Simulation summary

initially adsorbate-free Al(111) slab with F added at an areal density of 14.5 nm⁻², recoil ejection of AlF from the surface, kick along the outward normal to the group AlF as a whole, which has 1 Al-Al and 4 Al-F bonds to the surface and whose Al lies 1.46 Å below the highest atom, 0.83 nm² cell at 0 K, one trajectory after a recoil of 8.315 eV by r²SCAN molecular dynamics → increase in potential energy at t = 134.68 fs 5.49 eV, increase in potential energy at t = 170.64 fs 6.31 eV, increase in potential energy at t = 222.94 fs 6.24 eV
bare amorphous InGaZnO4 plus 0.9 HBr/nm², recoil ejection of Br from the surface, kick along the outward normal to the Br atom, which has 2 Br-Zn bonds to the surface and is outermost, 1.16 nm² cell at 0 K, one trajectory after a recoil of 4.507 eV by r²SCAN molecular dynamics (remark: the fragment may still share charge with the slab where its flight was stopped; a learned potential made the glass) → increase in potential energy at t = 16.3 fs 0.60 eV, increase in potential energy at t = 34.3 fs 1.55 eV, increase in potential energy at t = 53.8 fs 2.34 eV, increase in potential energy at t = 77.8 fs 2.97 eV, increase in potential energy at t = 107.8 fs 3.28 eV
α-quartz SiO2(0001) with 9.7 geminal silanols per nm², after adding 2.8 HF per nm², one impact of a neutral 25 eV Ar atom, incident along the normal, aimed at a point 0.1 Å from the highest Si atom, on a line that passes 1.57 Å from H 1.6 Å above the top and 1.78 Å from O 1.6 Å above the top, slab at 0 K, depths below the host's highest atom, negative above it by r²SCAN molecular dynamics (remark: the total energy wasn't well conserved; one trajectory, not a mean) → increase in potential energy at t = 1.2 fs -0.02 eV, increase in potential energy at t = 7.1 fs 0.07 eV, increase in potential energy at t = 13 fs 0.64 eV, increase in potential energy at t = 19 fs 2.04 eV, increase in potential energy at t = 25.2 fs 2.85 eV, increase in potential energy at t = 31.6 fs 5.57 eV
Si(100)-(2×1), with one H on each dimer atom, one impact of a neutral 50 eV Ar atom, incident at 55° from the normal, on a line that passes 1.07 Å from H 1.4 Å above the top and 1.85 Å from Si at the top, slab at 0 K, depths below the host's highest atom, negative above it by r²SCAN molecular dynamics (remark: one trajectory, not a mean) → increase in potential energy at t = 184.9 fs 25.36 eV, increase in potential energy at t = 225.1 fs 22.90 eV, increase in potential energy at t = 346.2 fs 20.46 eV